First-principles data

At the r²SCAN level, Y2BiSbO8 [Cmmm] shows a formation energy from the elements of -2.40 eV per atom. At the vdW-DF-cx level, Sr2WCO6 [No. 2] (remark: doubtful) shows a directionally averaged hole effective mass (harmonic mean) of 0.312 m₀. According to r2SCAN+SOC, Mg6AlSn [Amm2] has a density of states N(E) averaged over approximately E_F ± 0.2 eV of 0.320 states/eV per atom. At the PBEsol level, AuMgBi [No. 166] shows a volume per atom of 24.5 A^3/atom. According to HSE06+D3, CO2 [No. 166] (remark: doubtful: two programs disagree under rVV10) has a lattice constant a of 5.411 Å and a unit-cell parameter c of 5.479 Å. According to PET-MAD-S 1.6 (machine-learned potential), PbCl3 [No. 225] has a volume per atom of 38.8 A^3/atom. At the OFR2 level, NbV2C2 [No. 166] shows a formation energy from the elements of -0.61 eV per atom. According to AM05, MgZnAl [No. 216] has a lowest zone-centre optic mode frequency (negative when imaginary) of 221.0 cm^-1. According to PBEsol, NaBi2TaO6 [R3] (+1.5% biaxial strain in the (10-10) plane) has a calculated bandgap of 3.06 eV. At the PBEsol level, Ba4Mg2Sb3As [No. 8] (remark: without LO-TO splitting) shows an ω_max(Γ) of 240 cm^-1. At the SevenNet-0 (machine-learned potential) level, Cu2MnSnSSe3 [No. 8] shows a lowest zone-centre optic mode frequency (negative when imaginary) of 53.57 cm^-1. According to r²SCAN, Nb2V3Al [No. 166] ((11-20) plane strained biaxially by -1.2%) (remark: without LO-TO splitting) has an ω_max(Γ) of 469 cm^-1. According to LAK, Mg3Pb3Se5Te [No. 156] (remark: doubtful: it includes the strain energy of another functional's geometry) has a formation energy from the elements of -0.91 eV per atom. According to r²SCAN, InGa3N4 [No. 38] has a formation energy from the elements of -0.45 eV per atom. According to PBEsol, defect chalcopyrite ZnIn2Te4 has a lattice constant a of 6.104 Å, a unit-cell parameter c of 12.31 Å, a ρ_calc of 5.832 g cm⁻³, a mean distance to the closest neighbouring atom of 2.696 Å and a mean interatomic distance between indium and its 4 nearest neighbouring atoms of 2.810 Å. As measured, ZnIn2Te4 (I-4) has a = 6.12 Å (x-ray diffraction) and a density of 5.83 g/cm³ (defect chalcopyrite). According to r²SCAN, TaPt [No. 123] has a volume per atom of 16.2 A^3/atom. At the r²SCAN level, CaMgSeS [No. 38] (remark: doubtful) shows an electron effective mass of 0.57 m₀. According to DD-r2SCANH, GaAlB2N4 [R3m] (at 5 GPa) has a calculated bandgap of 4.66 eV. At the PET-OMat-S (machine-learned potential) level, Na2SrPbI6 [R3] shows a B_0 of 14 GPa. At the PBEsol level, MgCaO2 [No. 160] (under an applied pressure of 4 GPa) (remark: without LO-TO splitting) shows an ω_max(Γ) of 570 cm^-1. According to r²SCAN, gamma TiAl has a lattice constant a of 2.816 Å, a unit-cell parameter c of 4.049 Å, a ρ_calc of 3.872 g cm⁻³ and a mean distance to the closest neighbouring atom of 2.816 Å. Experimentally, TiAl (tetragonal P4/mmm) has a = 2.831, c = 4.067 Å (phase in multiphase Ta-doped Ti-Al alloy, XRD Rietveld refinement). Experimentally, TiAl (γ, P4/mmm) has a density of 3.7 g/cm³. At the r²SCAN level, TaAu [Cmme] (at 5 GPa) (remark: without LO-TO splitting) shows an ω_max(Γ) of 193 cm^-1. At the LDA (VWN) level, Ga2Al2PAs3 [No. 42] ((001) plane strained biaxially by +1.5%) shows a calculated bandgap of 0.95 eV. According to PET-OMAD-S (machine-learned potential), Ba2AgSi [No. 160] has a volume per atom of 39.5 A^3/atom. At the PBEsol level, LuAlCO [No. 166] shows a static dielectric constant of 22.2. At the optB88-vdW level, W2Cr3Fe [No. 38] shows a density of states N(E) averaged over approximately E_F ± 0.2 eV of 1.016 states/eV per atom, a spin polarisation of the electronic states near the Fermi level of 31.51 % and a highest spin moment of any atom of 1.672 Bohr magnetons. According to r²SCAN, NbCoSn [No. 216] has a formation energy from the elements of -0.32 eV per atom. According to RPA@r2SCAN, V2O [No. 164] has a formation energy from the elements of -1.33 eV per atom. Experiment gives V2O (monoclinic) a formation enthalpy of -458 kJ/mol (298 K). According to rMS-RPBEl, Pb2Ge3C [No. 8] has a density of states N(E) averaged over approximately E_F ± 0.2 eV of 0.140 states/eV per atom. According to r²SCAN, BaCdPb [No. 194] has a density of states N(E) averaged over approximately E_F ± 0.2 eV of 0.073 states/eV per atom. At the vdW-DF2 level, LaCu2Al [No. 166] shows a B_0 of 68 GPa. At the SevenNet-l3i5 (machine-learned potential) level, CsZnGaF6 [No. 149] shows a Hill-averaged shear modulus G_H of 13.24 GPa, a Young's modulus E in the Hill approximation of 35.16 GPa, an elastic constant C11 of 66.89 GPa, an elastic constant C12 of 34.25 GPa, an elastic constant C13 of 19.31 GPa and an elastic constant C33 of 41.80 GPa.